{"formula": "hydroxylated m-HfO₂(-111) with terminal and bridging OH coverages of 2.3 and 2.3 nm⁻²", "case": "surface O atom (bonded to Hf, and to Si of the adsorbate; accepting an H bond from O; level with the adsorbate-free surface's top heavy atom) beside the adsorbed product of the step O-H* + SiMe2(NMe2)2 → O-SiMe2(NMe2)* + HNMe2, at a coverage of 0.76/nm²", "xc": "PBEsol ΔSCF on r2SCAN+rVV10 geometries", "remark": "its lab check passed, but had no case like this; the product may have lower forms", "O 1s binding energy (referenced to the vacuum level of the adsorbate-free surface, calibrated to one measured line) [eV]": 535.56, "XPS chemical shift of O 1s from the substrate component [eV]": 0.21}
{"formula": "amorphous Al₂O₃ with 7.2 OH groups/nm²", "case": "surface O atom (bonded to H and 2 Al; donating an H bond to O; 2.5 Å below the adsorbate-free surface's top heavy atom) beside intact adsorbed BH3, at a coverage of 0.90/nm²", "xc": "PBEsol ΔSCF on r2SCAN+rVV10 geometries", "remark": "its lab check passed, but had no case like this; one small patch, and a learned potential made the glass; the surface is metastable, as it has a lower form; a bond of the surface opens", "O 1s binding energy (referenced to the vacuum level of the adsorbate-free surface, calibrated to one measured line) [eV]": 537.97, "XPS chemical shift of O 1s from the substrate component [eV]": 1.93}
{"formula": "a-SiO₂ (4.1 Si-CH₃/nm²)", "case": "O atom (in C4H8O; bonded to C, and to Si of the surface) of reacted butanal (turned into C5H11O (with CH3 from the slab, on Si)), at a coverage of 0.69/nm²", "xc": "r2SCAN ΔSCF on r2SCAN+rVV10 geometries", "remark": "its lab check passed, but had no case like this; one small patch, and a learned potential made the glass; other products may be lower", "O 1s binding energy (referenced to the vacuum level of the adsorbate-free surface, calibrated to one measured line) [eV]": 536.73, "XPS chemical shift of O 1s from the substrate component [eV]": -0.61, "O 1s initial-state shift vs. the substrate line [eV]": -0.47, "final-state (screening) contribution to the O 1s binding energy shift from the substrate line [eV]": -0.14}
{"formula": "bare (100)-oriented silicon surface with asymmetric dimers in a primitive (2×2) pattern", "case": "O atom (bonded to 2 Si of the surface) of reacted N2O (split into N2 (with no bond to the surface) and O (on Si)), at a coverage of 0.85/nm²", "xc": "PBEsol ΔSCF on r2SCAN+rVV10 geometries", "remark": "other products may be lower", "O 1s binding energy (referenced to the vacuum level of the adsorbate-free surface, calibrated to one measured line) [eV]": 536.23}